First-principles data

[DFT (r2SCAN)] ZnGd (Pm-3m, cubic): bulk modulus B = 61 GPa
[r2SCAN+rVV10] Zr3Y2Ge4 (Pnma, orthorhombic): bulk modulus B = 107 GPa
[DFT (r2SCAN)] CuHg2AlTe4 (I-42m): bulk modulus B = 47 GPa
[DFT (r2SCAN)] weberite-type Na2Te2O7: bulk modulus B = 112 GPa
[DFT (r2SCAN)] L21 AlZrNi2: bulk modulus B = 164 GPa
[DFT (r2SCAN)] K2Au3Pb (Pmma): bulk modulus B = 33 GPa
[r2SCAN+rVV10] HfIn2S3 (P2_1/m, monoclinic): bulk modulus B = 26 GPa
[DFT-LDA] Y4Si3 (I-43d, cubic): bulk modulus B = 80 GPa